DFT results

solid Y(diglyme)(hfac)3 (molecular crystal, space group Pna21, 4 formula units per primitive cell, hypothetical packing copied from the Tb analogue) was studied in r²SCAN-D4//rev-vdW-DF2 (remark: the same calculation in rev-vdW-DF2 missed its lab check on differences between like compounds), where its magnitude of the static lattice energy (vibrations neglected) equals 141.5 kJ/mol, its sublimation enthalpy at 298 K from the static energy with a −2RT correction equals 136.5 kJ/mol and its DFT-D4 dispersion term in the electronic sublimation energy equals 80.9 kJ/mol.
Within r²SCAN ΔSCF on r²SCAN+rVV10 geometries, a C atom (bonded to H and 2 C, and to Si of the surface; one of 2 alike) of intact adsorbed pyrrole on bare Si(100) p(2×2) surface with tilted dimers (surface coverage 0.85 nm⁻²) (remark: not checked against measurements) is found to have a core-level C 1s binding-energy shift (relative to C bonded to H and 2 C in gaseous pyrrole) of -0.79 eV, an initial-state part of the C 1s shift (relative to C bonded to H and 2 C in gaseous pyrrole) of 1.85 eV and a final-state (screening) part of the C 1s shift (relative to C bonded to H and 2 C in gaseous pyrrole) of -2.64 eV.
CH3NC(CH3)NCH2 adsorbed on Ni/Si-terminated NiSi(111) was studied in RPBE//rev-vdW-DF2 (remark: the same calculation in rev-vdW-DF2 missed its lab check), where its adsorption energy E_ads (negative = bound) equals -1.87 eV and its reaction energy to form it from the gases CH₄, NH₃ and H₂ equals 4.92 eV.
The reaction WCl5 → WCl4* + Cl* at a full inhibitor layer of butanethiol (bound by BuSH → C4H9S* + ½ H2; 5.6 per nm²) on bare TiN(100) (1.78 nm² cell) was studied in rev-vdW-DF2//r²SCAN+rVV10 (remark: not checked against measurements; other bonds change too; the inhibitors move aside, over an unknown barrier; the reference layer relaxed to a lower form), where its reaction energy before product desorption, relative to the separated reactants equals 1.15 eV.